First-principles data

* AgLaSnTe3 (P21/m, No. 11): HSE06 with spin–orbit coupling undoped Seebeck coefficient with scattering by density of states (600 K) 739 μV/K, undoped Seebeck coefficient with scattering by density of states (900 K) 508 μV/K
* CeLi2N2 (P-3m1, No. 164), electron transport: r2SCAN with spin–orbit coupling (remark: The undoped crystal's own electrons and holes change the coefficient by 10 μV/K or more up to 10¹⁹ per cm³ at 900 K, and the second set's often at heavier doping and lower temperature too. Those values hang on the gap, and on giving electrons and holes the same relaxation time. r2SCAN usually makes a gap too narrow. HSE06 gives these bands a gap of 2.68 eV; The electrons are so heavy that they may hop rather than move in bands, which the calculation assumes) highest power factor over relaxation time (300 K) 10 ×10¹⁰ W/(m K² s), highest power factor over relaxation time (600 K) 11 ×10¹⁰ W/(m K² s), highest power factor over relaxation time (900 K) 9.3 ×10¹⁰ W/(m K² s)
* Br2CoO3Sb2 (P-1, No. 2): r2SCAN+U+rVV10 theoretical band gap 2.91 eV
* CsGa3 (I-4m2): DFT (r2SCAN) largest longitudinal e 0.16 C/m², largest longitudinal d 2.5 pC/N, largest shear d 6.6 pC/N, size of hydrostatic d 0.0 pC/N, largest longitudinal g 9.2 mV m/N, largest thickness coupling k2 0.1 %
* Cu4HfTe4 (I-42m, No. 121): r2SCAN+rVV10 mean phonon frequency (Cu) 124 cm-1, mean phonon frequency (Hf) 132 cm-1, mean phonon frequency (Te) 122 cm-1
* full-Heusler Co2MnSi: DFT (PBEsol) plasma energy (carriers by spin, majority) 4.6 eV, states at Fermi level (carriers by spin, majority) 0.30 per eV per atom, electron phonon coupling lambda (carriers by spin, majority) 0.21, transport electron phonon coupling (carriers by spin, majority) 0.22
* Li13P4N10Cl3 (Fm-3m): hybrid DFT (HSE06) electronic permittivity 3.32, refractive index 1.82, birefringence 0.000, reflectance below the gap 0.085, electronic polarisability 34.6 Å³ per formula unit
* Br3Cs (Pnma, No. 62): r2SCAN+rVV10 and r2SCAN strongest Raman line 143 cm-1, strongest Raman line percent of area 23, strongest Raman line efficiency 770 ×10⁻⁹ per cm per sr, total Raman efficiency 3300 ×10⁻⁹ per cm per sr, mean electronic permittivity 3.47
* Be2GeP4Si (I-4, No. 82): DFT (r2SCAN) refractive indices for light polarised (across c) 3.022, refractive indices for light polarised (along c) 3.029
* Ba3MgO6Pt (R-3c, No. 167), free holes: HSE06 with spin–orbit coupling (remark: The holes are so heavy that they may hop rather than move in bands, which the calculation assumes) Seebeck coefficient at 900 K (doping 1e+18 per cm³) 797 μV/K, Seebeck coefficient at 900 K (doping 1e+19 per cm³) 598 μV/K, Seebeck coefficient at 900 K (doping 1e+20 per cm³) 400 μV/K, Seebeck coefficient at 900 K (doping 1e+21 per cm³) 199 μV/K
* PtScSi (Pnma, No. 62): DFT (r2SCAN) rms displacement along one axis at 298 K (Sc) 0.075 Å, rms displacement along one axis at 298 K (Pt) 0.069 Å, rms displacement along one axis at 298 K (Si) 0.075 Å
* MgMn2WO6 (P21/c): r2SCAN+U (remark: without LO-TO splitting) highest zone-center phonon 811 cm⁻¹